amorphous phase of InGaZnO4 (270 K/ps quench), O atom (bonded to 1 In, 2 Ga and 1 Zn; 3.73 Å from the defect) at interstitial H (charge -1; as H on metal; nearest metals In at 1.8 Å, In at 2.8 Å, Zn at 3.1 Å, Ga at 3.1 Å and Zn at 3.3 Å) / DFT (r2SCAN) (remark: not checked against measurements; a learned potential made the glass; usually not the lowest form at this charge; without the cell's charged background, about 0.2 eV higher per unit of positive charge; with the core hole its sign may differ) / O 1s BE shift (initial state only) vs. mean O BE of the defect-free film 0.02 eV / defect-induced initial-state shift in the O 1s binding energy of the same atom 0.10 eV
amorphous In-Ga-Zn-O (In:Ga:Zn = 3:1:1), O atom (bonded to 1 In, 1 Ga and 2 Zn; 2.92 Å from the defect) at an O vacancy holding one H (charge +1; as H on metal; the missing O was bonded to 2 In and 1 Zn; nearest metals In at 1.8 Å, Zn at 1.9 Å, In at 2.1 Å, In at 3.3 Å and Zn at 3.4 Å) / DFT (r2SCAN) (remark: not checked against measurements; a learned potential made the glass; includes a lasting rearrangement of the glass; without the cell's charged background, about 0.2 eV higher per unit of positive charge; with the core hole its sign may differ) / O 1s BE shift (initial state only) vs. mean O BE of the defect-free film 0.11 eV / defect-induced initial-state shift in the O 1s binding energy of the same atom 0.10 eV
amorphous In-Ga-Zn-O (In:Ga:Zn = 1:1:2), O atom (bonded to 1 In and 3 Zn; 3.15 Å from the defect) at an O vacancy (charge 0; the missing O was bonded to 1 Ga and 3 Zn; nearest metals Ga at 1.4 Å, Zn at 1.7 Å, Zn at 2.0 Å, Zn at 2.2 Å and In at 2.9 Å) / DFT (r2SCAN) (remark: not checked against measurements; a learned potential made the glass; with the core hole its sign may differ) / O 1s BE shift (initial state only) vs. mean O BE of the defect-free film -0.08 eV / defect-induced initial-state shift in the O 1s binding energy of the same atom 0.00 eV
amorphous gallium-zinc oxide (2:1 Ga:Zn), O atom (bonded to 1 Ga and 3 Zn; 3.75 Å from the defect) at interstitial H (charge -1; as H on metal; nearest metals Zn at 1.7 Å, Zn at 1.8 Å, Zn at 1.9 Å, Ga at 3.1 Å and Ga at 3.5 Å) / DFT (r2SCAN) (remark: not checked against measurements; a learned potential made the glass; usually not the lowest form at this charge; includes a lasting rearrangement of the glass; without the cell's charged background, about 0.2 eV higher per unit of positive charge; with the core hole its sign may differ) / O 1s BE shift (initial state only) vs. mean O BE of the defect-free film -0.58 eV / defect-induced initial-state shift in the O 1s binding energy of the same atom 0.04 eV
amorphous In-Ga-Zn oxide (In:Ga:Zn = 2:1:1), O atom (bonded to 1 In and 2 Ga; 3.08 Å from the defect) at an O vacancy holding one H (charge +1; as H on metal; the missing O was bonded to 2 In and 1 Ga; nearest metals In at 2.1 Å, In at 2.1 Å, Ga at 2.8 Å, Zn at 3.7 Å and Ga at 3.9 Å) / DFT (r2SCAN) (remark: not checked against measurements; a learned potential made the glass; includes a lasting rearrangement of the glass; without the cell's charged background, about 0.2 eV higher per unit of positive charge; with the core hole its sign may differ) / O 1s BE shift (initial state only) vs. mean O BE of the defect-free film -0.12 eV / defect-induced initial-state shift in the O 1s binding energy of the same atom 0.21 eV
amorphous In2O3, O atom (bonded to 3 In; 3.84 Å from the defect) at interstitial H (charge -1; as H on metal; nearest metals In at 2.0 Å, In at 2.0 Å, In at 2.6 Å, In at 2.8 Å and In at 3.4 Å) / DFT (r2SCAN) (remark: not checked against measurements; a learned potential made the glass; usually not the lowest form at this charge; without the cell's charged background, about 0.2 eV higher per unit of positive charge; with the core hole its sign may differ) / O 1s BE shift (initial state only) vs. mean O BE of the defect-free film -0.07 eV / defect-induced initial-state shift in the O 1s binding energy of the same atom -0.06 eV
amorphous In-Zn oxide (In:Zn = 1:3), O atom (bonded to 1 In and 3 Zn; to 1 In and 4 Zn without the defect; 3.80 Å from the defect) at interstitial H (charge -1; as H on metal; nearest metals Zn at 1.6 Å, Zn at 1.8 Å, In at 2.2 Å, Zn at 2.6 Å and Zn at 3.4 Å) / DFT (r2SCAN) (remark: not checked against measurements; a learned potential made the glass; usually not the lowest form at this charge; includes a lasting rearrangement of the glass; without the cell's charged background, about 0.2 eV higher per unit of positive charge; with the core hole its sign may differ) / O 1s BE shift (initial state only) vs. mean O BE of the defect-free film 0.04 eV / defect-induced initial-state shift in the O 1s binding energy of the same atom 0.08 eV
amorphous In-Ga-Zn-O (In:Ga:Zn = 1:4:1), O atom (bonded to 3 Ga; 2.81 Å from the defect) at interstitial H (charge -1; as H on metal; nearest metals Ga at 1.6 Å, Ga at 2.9 Å, Ga at 3.1 Å, In at 3.2 Å and In at 3.2 Å) / DFT (r2SCAN) (remark: not checked against measurements; a learned potential made the glass; usually not the lowest form at this charge; includes a lasting rearrangement of the glass; without the cell's charged background, about 0.2 eV higher per unit of positive charge; with the core hole its sign may differ) / O 1s BE shift (initial state only) vs. mean O BE of the defect-free film -0.10 eV / defect-induced initial-state shift in the O 1s binding energy of the same atom -0.15 eV
amorphous In-Ga-Zn-O (In:Ga:Zn = 1:1:4), O atom (bonded to 1 In, 1 Ga and 1 Zn; 2.60 Å from the defect) at an O vacancy (charge 0; the missing O was bonded to 1 In, 1 Ga and 1 Zn; nearest metals Ga at 1.4 Å, In at 1.8 Å, Zn at 2.5 Å, In at 3.5 Å and In at 3.5 Å) / DFT (r2SCAN) (remark: not checked against measurements; a learned potential made the glass; with the core hole its sign may differ) / O 1s BE shift (initial state only) vs. mean O BE of the defect-free film -0.46 eV / defect-induced initial-state shift in the O 1s binding energy of the same atom 0.20 eV
amorphous In-Ga-Zn-O (In:Ga:Zn = 1:3:2), O atom (bonded to 1 In and 3 Ga; 2.74 Å from the defect) at interstitial H (charge -1; as H on metal; nearest metals Ga at 1.6 Å, Zn at 1.8 Å, Ga at 3.0 Å, Ga at 3.3 Å and Zn at 3.4 Å) / DFT (r2SCAN) (remark: not checked against measurements; a learned potential made the glass; usually not the lowest form at this charge; without the cell's charged background, about 0.2 eV higher per unit of positive charge; with the core hole its sign may differ) / O 1s BE shift (initial state only) vs. mean O BE of the defect-free film -0.04 eV / defect-induced initial-state shift in the O 1s binding energy of the same atom -0.30 eV
Ga2O3 with an amorphous structure, O atom (bonded to 3 Ga; 3.81 Å from the defect) at an O vacancy (charge 0; the missing O was bonded to 3 Ga; nearest metals Ga at 1.5 Å, Ga at 1.6 Å, Ga at 2.5 Å, Ga at 3.3 Å and Ga at 3.3 Å) / DFT (r2SCAN) (remark: not checked against measurements; a learned potential made the glass; with the core hole its sign may differ) / O 1s BE shift (initial state only) vs. mean O BE of the defect-free film 0.34 eV / defect-induced initial-state shift in the O 1s binding energy of the same atom -0.08 eV
amorphous In-Ga-Zn-O (In:Ga:Zn = 5:1:3), O atom (bonded to 2 In, 1 Ga and 1 Zn; 2.94 Å from the defect) at an O vacancy (charge +2; the missing O was bonded to 1 Ga and 2 Zn; nearest metals Zn at 2.4 Å, Ga at 2.5 Å, Zn at 2.7 Å, Zn at 3.0 Å and Zn at 3.4 Å) / DFT (r2SCAN) (remark: not checked against measurements; a learned potential made the glass; includes a lasting rearrangement of the glass; without the cell's charged background, about 0.2 eV higher per unit of positive charge; with the core hole its sign may differ) / O 1s BE shift (initial state only) vs. mean O BE of the defect-free film 0.75 eV / defect-induced initial-state shift in the O 1s binding energy of the same atom 0.38 eV